Compound & System & Theory & Remark & Result \\
\hline
a shorted capacitor of polar (Pca21) Hf0.5Zr0.5O2 (001) between Ta-ended TaN(111) electrodes & 8 cation planes thick, ordered alloy, rock-salt TaN strained to fit the film, abrupt single-domain model, polarization counted from cubic fluorite, with 1/2 O removed and 1/2 N added for each outermost cation at its top interface & PBEsol on r2SCAN+rVV10 geometries & not checked against measurements; an electrode reconstructed; a band edge is near the Fermi level in r2SCAN+rVV10, so carriers may spill into the film; electrons in the film probably pin an interface's barrier & difference between the polarities in the two interfaces' mean electron barrier (polarized up minus down) -0.90 eV \\
uncharged 180° wall between polar domains in SnS-structured monolayer GeS & at -2% strain along the armchair axis with the other axis held, started on a row with an upper metal, two walls per 6 cells & GGA-PBEsol & not checked against measurements; the wall may be at a saddle, and functionals differ widely & wall energy (negative if stripes are preferred) 42.63 meV/Å; peak polar displacement between the walls as a share of the uniform layer's 0.68 \\